Simulation summary

crystal; symmetry; theory; result
Ba3Pd7B2; R-3m; r²SCAN; "reflectance (λ = 450 nm) 45 %; reflectance (λ = 550 nm) 42 %; reflectance (λ = 633 nm) 45 %; reflectance (λ = 650 nm) 45 %"
orthorhombic NbCoAs2; Pnma, no. 62; r²SCAN; mean atomic volume 15.3 A^3/atom
Heusler ScCu2In; -; r²SCAN; "modulus of elasticity in shear 52.1 GPa; Young's modulus 135 GPa; Poisson's ratio 0.29; ρ 7.40 g/cm3; incompressibility K 109 GPa; universal anisotropy 1.4"
orthorhombic RbY(TeO3)2; Pnma, no. 62; r²SCAN; energy separation ΔE to the next valence band 0.22 eV